Simulation summary

| formula | system | functional | remark | ¹¹⁵In isotropic hyperfine coupling constant [MHz] | smallest-magnitude eigenvalue of the In-115 hyperfine matrix [MHz] | A_mid(¹¹⁵In) (hyperfine principal value of intermediate magnitude) [MHz] | ¹¹⁵In A-tensor principal value (largest by absolute value) [MHz] |
|---|---|---|---|---|---|---|---|
| amorphous InGaZnO4 | In atom (neighbours O at 2.11, 2.13, 2.19, 2.24 and 2.32 Å; nearest metal Zn at 3.11 Å; 4.28 Å from the defect) at an O vacancy (charge +1; the missing O was bonded to 1 In, 1 Ga and 1 Zn; nearest metals Ga at 1.7 Å, Zn at 2.1 Å, In at 2.4 Å, Zn at 3.0 Å and Ga at 3.5 Å) | DFT (r2SCAN) | not checked against measurements; a learned potential made the glass; this method's Ga and In couplings were 30 to 70% too small in two measured radicals; the isotropic part lacks core polarization; this form is never the stable one in HSE06 | 74.2 | 73.2 | 73.5 | 76.0 |